Ti₄VCo₃ [Pmmm] by DFT-r2SCAN → volume 13.9 Å³ per atom
FeI₃Br₄ [Imm2] by r²SCAN+U+rVV10 → volume 39.9 Å³ per atom